According to PBEsol, V5RuGa2 in P-4m2, No. 115 (remark: doubtful) has an intrinsic resistivity at 300 K of 145.9 micro-ohm cm.
According to PBEsol, Sc3Pd2Zn in P4/mmm, No. 123 has an intrinsic resistivity at 300 K of 20.9 micro-ohm cm.
According to r2SCAN, TiTaAlC in P63mc has an intrinsic resistivity at 300 K of 15.6 micro-ohm cm.
According to PBEsol, AuNi2In in I-4m2, No. 119 has an intrinsic resistivity at 300 K of 8.1 micro-ohm cm.
At the r2SCAN level, Rh3In in I4/mmm (on the lattice of Pd3In) shows an intrinsic resistivity at 300 K of 62.8 micro-ohm cm.
According to r2SCAN, HfTa3C4 in Cmmm, No. 65 has an intrinsic resistivity at 300 K of 22.8 micro-ohm cm.
According to PBEsol, Nb2SiC in P6_3/mmc, No. 194 has an intrinsic resistivity at 300 K of 16.8 micro-ohm cm.
At the PBEsol level, TaW2MoSi8 in Cmmm shows an intrinsic resistivity at 300 K of 24.0 micro-ohm cm.
According to PBEsol, BaZnInGa2 in Imm2, No. 44 has an intrinsic resistivity at 300 K of 19.1 micro-ohm cm.
At the r2SCAN level, Ti6CoSe2 in P-62m shows an intrinsic resistivity at 300 K of 53.6 micro-ohm cm.
According to r2SCAN, Ca2Ag3 in Immm, No. 71 has an intrinsic resistivity at 300 K of 9.9 micro-ohm cm.
According to r2SCAN, Ti2AlC MAX phase has an intrinsic resistivity at 300 K of 11.2 micro-ohm cm. Experimentally, Ti2AlC (P63/mmc) has a resistivity of 22.6 μΩ cm (298 K, electrical conductivity).